Simulation summary

Q: What does r2SCAN+rVV10 give for the reaction O-H* + HfCp(NMe2)3 → O-Hf(C5H5)(NMe2)2* + HNMe2 (HfCp(NMe2)3 = (cyclopentadienyl)tris(dimethylamido)hafnium) at a full inhibitor layer of octylphosphonic acid (bound by OctPO3H2 + OH* → PC8H18O3* + H2O; 4.1 per nm²), less one molecule per cell, on amorphous SiO2 with 4.1 OH per nm² (1.45 nm² cell) (remark: not checked against measurements; one patch of a glass that a learned potential made; the reference layer relaxed to a lower form; the slab has a lower form)?
A: The adsorbed-product state energy with respect to the isolated reactants is 0.28 eV and the ΔEr for non-interacting reactants going to non-interacting products is -0.29 eV.

Task: estimate the transition-state theory on rev-vdW-DF2//r2SCAN+rVV10 result for the reaction Mo(CO)6 → Mo(CO)5* + CO* at a full inhibitor layer of bis(dimethylamino)dimethylsilane (bound by SiMe2(NMe2)2 → SiC4H12N* + C2H6N*; 1.1 per nm²), less one molecule per cell, on bare TiN(100) (1.78 nm² cell, gas at 10 Pa) (remark: not checked against measurements; from a constrained structure, not a true saddle; its electronic state is in doubt; the product can fall back, so it assumes a further step that takes 1 s; with estimated vibrations).
Answer: log10 of the net rate per site in s⁻¹ at 150 °C, for this reaction in the absence of competing ones 4.2, log10 of the net rate per site in s⁻¹ at 250 °C, for this reaction in the absence of competing ones 1.8 and log10 of the net rate per site in s⁻¹ at 350 °C, for this reaction in the absence of competing ones -1.0

Task: estimate the transition-state theory on rev-vdW-DF2//r2SCAN+rVV10 result for the reaction [C6H5N]H* + LaCp3 → [C6H5N]La(C5H5)2* + CpH (LaCp3 = tris(cyclopentadienyl)lanthanum) at a full inhibitor layer of aniline (bound by aniline → C6H6N* + ½ H2; 2.7 per nm²) on clean W(110) (1.48 nm² cell, gas at 10 Pa) (remark: not checked against measurements; with estimated vibrations).
Answer: log10 of the net rate per site in s⁻¹ at 150 °C, for this reaction in the absence of competing ones -7.0, log10 of the net rate per site in s⁻¹ at 250 °C, for this reaction in the absence of competing ones -6.2 and log10 of the net rate per site in s⁻¹ at 350 °C, for this reaction in the absence of competing ones -5.6

Task: estimate the r2SCAN+rVV10 result for (tert-butylimido)tris(dimethylamido)tantalum adsorbed on a full inhibitor layer of butanethiol (bound by BuSH → C4H9S* + ½ H2; 5.7 per nm²), less one molecule per cell, on clean Ru(0001) (1.57 nm² cell) (remark: not checked against measurements).
Answer: molecular ΔE_ads (negative for binding) -0.78 eV

Task: estimate the transition-state theory on r2SCAN+rVV10 result for bis(diethylamino)silane adsorbed on a full inhibitor layer of aniline (bound by aniline → C6H6N* + ½ H2; 5.4 per nm²) on clean Cu(111) (1.48 nm² cell, gas at 10 Pa) (remark: not checked against measurements; with estimated vibrations).
Answer: lg θeq for molecular adsorption at 250 °C, with no reactions considered -10.6

Q: What does rev-vdW-DF2//r2SCAN+rVV10 give for the reaction [C6H6N]* + ZrCl4 → Cl* + [C6H6N]ZrCl3 at a full inhibitor layer of aniline (bound by aniline + OH* → C6H6N* + H2O; 4.2 per nm²), less one molecule per cell, on amorphous HfO2 surface bearing 6.7 OH groups per nm² (1.19 nm² cell) (remark: not checked against measurements; one patch of a glass that a learned potential made)?
A: The ΔEr for non-interacting reactants going to non-interacting products is 0.21 eV.

Task: estimate the transition-state theory on r2SCAN+rVV10 result for the reaction Cl* + HfCp(NMe2)3 → NMe2* + Hf(C5H5)Cl(NMe2)2 (HfCp(NMe2)3 = (cyclopentadienyl)tris(dimethylamido)hafnium) on 2×1-reconstructed Si(100) with both atoms of each dimer terminated by one Cl apiece (1.18 nm² cell, gas at 10 Pa) (remark: this method missed its lab check on sticking probabilities; a lower path may exist; an electron probably moves on adsorption).
Answer: Arrhenius activation energy at 250 °C, relative to the adsorbed state 1.31 eV, log₁₀ of the Arrhenius prefactor for the surface reaction starting from the adsorbed state, in s⁻¹, at 250 °C 10.8 and log10(k/s⁻¹) from the adsorbed state at 250 °C -1.8

Task: estimate the r2SCAN+rVV10 result for H2O adsorbed on a full inhibitor layer of bis(dimethylamino)dimethylsilane (bound by SiMe2(NMe2)2 → SiC4H12N* + C2H6N*; 1.3 per nm²) on bare C54-phase TiSi2(001) (1.57 nm² cell) (remark: the slab has a lower form).
Answer: change in surface dipole moment per simulation cell upon adsorption (positive when its positive end faces outward) 0.04 e Å, adsorption-induced work function change -0.05 eV, zero-point energy (ZPE) contribution to the adsorption energy 0.08 eV and ΔS_ads^harm at 250 °C, 1 bar -139 J/(mol K)

Q: What does transition-state theory on rev-vdW-DF2//r2SCAN+rVV10 give for the reaction [C6H6N]* + MoO2Cl2 → Cl* + [C6H6N]MoO2Cl at a full inhibitor layer of aniline (bound by aniline → C6H6N* + ½ H2; 3.9 per nm²), less one molecule per cell, on Mo(110) + (2×1)-O(3-fold hollow) at θ = 1/2 (1.82 nm² cell, gas at 10 Pa) (remark: not checked against measurements; a lower path may exist; from a constrained structure, not a true saddle; the top may be a constrained point on the way into the layer; with estimated vibrations)?
A: The Arrhenius activation energy at 400 °C, relative to the adsorbed state is 1.49 eV, the log10(k/s⁻¹) from the adsorbed state at 400 °C is 2.4 and the base-10 logarithm of the reactive sticking coefficient, 400 °C is -3.9.

Q: What does rev-vdW-DF2//r2SCAN+rVV10 give for the reaction O-H* + Hf(NMe2)4 → O-Hf(NMe2)3* + HNMe2 (Hf(NMe2)4 = tetrakis(dimethylamido)hafnium) at a full inhibitor layer of 3-hexyne (bound by hexyne + H* → C6H11*; 2.8 per nm²), less one molecule per cell, on wurtzite-structure (B4) CoO(0001) with 5.7 bridging OH per nm², standing in for the native oxide of cobalt (1.40 nm² cell) (remark: not checked against measurements; this method nearly closes the oxide's gap)?
A: The adsorbed-product state energy with respect to the isolated reactants is -1.81 eV.

Task: estimate the transition-state theory on HSE06-D3(BJ)//r2SCAN+rVV10 result for the reaction Ru(EtCp)2 → C14H17Ru* + H* (by C-H scission, and then H2O leaves to the gas; Ru(EtCp)2 = bis(ethylcyclopentadienyl)ruthenium) at a full inhibitor layer of butanethiol (bound by BuSH + OH* → C4H9S* + H2O; 4.1 per nm²), less one molecule per cell, on amorphous MoO3 with 4.1 OH per nm² (a model of molybdenum's native oxide) (1.46 nm² cell, gas at 10 Pa) (remark: not checked against measurements; one patch of a glass that a learned potential made; with estimated vibrations).
Answer: log10(k/s⁻¹) from the adsorbed state at 250 °C -7.6

Q: What does rev-vdW-DF2//r2SCAN+rVV10 give for the reaction N-H* + Hf(MeCp)2Me(OMe) → N-Hf(MeCp)2Me* + MeOH (Hf(MeCp)2Me(OMe) = methoxo(methyl)bis(methylcyclopentadienyl)hafnium) on amorphous Si3N4 slab terminated by F (4.3 per nm²) and NH (4.3 per nm²) (1.16 nm² cell) (remark: r2SCAN+rVV10 missed its lab check on barriers; its edge-sharing tetrahedra may be unusually reactive; one patch of a glass that a learned potential made; the slab has a lower form)?
A: The ΔE‡ (from the adsorbed state) is 1.20 eV and the TS energy relative to separated reactants is 0.30 eV.